Task: estimate the RPBE//rev-vdW-DF2 result for opening of the adsorbed cyclo[C(CH)CCCHCH] ring into CHC(C)CHCHC* on Si-terminated NiSi2(111) (remark: not checked against measurements; the surface itself rearranges).
Answer: surface reaction energy ΔE, each adsorbate in its own cell 0.73 eV

Q: What does ωB97M-V//r2SCAN+rVV10 give for the reaction Ru(dmbd)(CO)2* + H2 → RuH(CO)2(dmbd·H)* on amorphous Al2O3 with 7.2 OH per nm², carrying the product of Ru(dmbd)(CO)3 → Ru(dmbd)(CO)2* + CO (1.11 nm² cell) (remark: not checked against measurements; one patch of a glass that a learned potential made; the slab has a lower form)?
A: The ΔEr for forming the adsorbed products from the non-interacting reactants is 0.00 eV.

Task: estimate the HSE06-D3(BJ)//r2SCAN+rVV10 result for the etch step (*N)2SiF2 + H2O(g) → (*N)SiF2(OH) + *NH (H2O breaking the Si-N back bond; once the site has reacted with 1 HF) on a-Si3N4 with 4.3 NH2/nm² and 4.3 NH/nm² (cleavage of the 1.73 Å bond of the Si initially coordinated by F at 1.59 and 1.61 Å and N at 1.73 and 1.75 Å, cell area 1.16 nm²) (remark: not checked against measurements; its edge-sharing tetrahedra may be unusually reactive; one patch of a glass that a learned potential made; one site of one small amorphous model; the surface is metastable, as it has a lower form).
Answer: ΔE_rxn from isolated reactants to product 0.71 eV

Q: What does r2SCAN+rVV10 give for the etch step *MoO2F + *F → MoO2F2(g) (the Mo is an adatom, and takes F from the terrace) on Mo(110) with its terrace covered by 8.0 F per nm² (A = 1.12 nm² per surface cell) (remark: not checked against measurements)?
A: The reaction energy including product desorption is 4.24 eV, the reaction energy to the adsorbed products, before desorption is 0.62 eV, the energy change on desorption of the gaseous product is 3.61 eV, the reaction energy to the adsorbed product in its lowest form found is 0.28 eV and the negative of the adsorption energy of the gaseous product in its most stable adsorbed form found is 3.95 eV.

Task: estimate the r2SCAN+rVV10//rev-vdW-DF2 result for AlClF2* → AlClF* + F* on the Al-terminated Al3Ta(110) surface (remark: this method puts whole depositions too far uphill).
Answer: surface reaction energy ΔE, each adsorbate in its own cell 0.89 eV

Q: What does r2SCAN+rVV10//rev-vdW-DF2 give for the elementary step RhCl(PF3)* → RhCl* + PF3* over Rh(111) in the presence of 4.0 preadsorbed CO species per nm² (lateral cell area: 1.01 nm²) (remark: this method puts whole depositions too far uphill; the slab's lower magnetic state isn't used)?
A: The surface reaction energy ΔE, each adsorbate in its own cell is -0.07 eV.

Q: What does r2SCAN+rVV10 give for the reaction [C5H13O2Si]* + Ru(chd)(CO)3 → [C5H13O2Si]Ru(chd)(CO)2* + CO (Ru(chd)(CO)3 = tricarbonyl(1,3-cyclohexadiene)ruthenium) at a full inhibitor layer of trimethoxy(propyl)silane (bound by Si(nPr)(OMe)3 + H* → SiC5H13O2* + CH4O; 2.8 per nm²), less one molecule per cell, on amorphous SiO2 with 4.1 OH/nm² (slab cell with a surface area of 1.45 nm²) (remark: not checked against measurements; one patch of a glass that a learned potential made; the separated products may be too high; the slab has a lower form)?
A: The reaction energy including product desorption, relative to the separated reactants is 0.97 eV.

Task: estimate the PBE0-D3(BJ) on r2SCAN+rVV10 geometries result for the reaction Ta-O + HF → Ta-F + H-O of one molecule with one Ta-O bond in Ta2O5 glass (one typical bond, r = 1.84 Å, θ(Ta–O–Ta) = 145°, nearest neighbors of attacked Ta: 6 O, of leaving O: 2 Ta) (remark: the same calculation in r2SCAN+rVV10 missed its lab check on reaction energies; a learned potential made the glass; other bonds change too; the search is unsure in glasses with a metal; the attacked bond doesn't fully break).
Answer: overall reaction energy from the free gas molecule and guest-free glass to the product (negative if downhill) 0.20 eV

Task: estimate the RPBE//rev-vdW-DF2 result for the formation of Al(N(CH3)2)2Cl* and NiCl* from Al(N(CH3)2)2* and NiCl2* on the Al/Ni termination of NiAl(110) (remark: this method puts whole depositions too far uphill).
Answer: surface reaction energy ΔE, each adsorbate in its own cell -0.52 eV

Task: estimate the r2SCAN+rVV10//rev-vdW-DF2 result for the surface reaction CH3NC(CH3)NCH2* + O* ⟶ CH3NC(CH3)NCH* + OH* on the Ir(111) slab (remark: not checked against measurements).
Answer: surface reaction energy ΔE, each adsorbate in its own cell 0.34 eV

Task: estimate the rev-vdW-DF2 on r2SCAN+rVV10 geometries result for the reaction Si-H + HF → Si-F + H2 of one molecule with one Si-H bond in a-SiCN:H with 39 at.% H (modeled as Si36N22C28H54) (for a single site chosen for its low-energy transition state, bond length 1.49 Å, the Si under attack bound to 1 H, 2 N and 1 C and the departing H to 1 Si) (remark: the same calculation in r2SCAN+rVV10 missed its lab check on reaction energies; the glass is a bond-switching model).
Answer: reaction energy ΔE (from the isolated molecule and bare glass, byproduct released as gas, negative if favorable) -1.51 eV

Q: What does RPBE//rev-vdW-DF2 give for the reaction Co(CO)2* → Co(CO)* + CO* on Al/Co-terminated CoAl(110) (remark: this method puts whole depositions too far uphill)?
A: The surface reaction energy ΔE, each adsorbate in its own cell is -0.08 eV.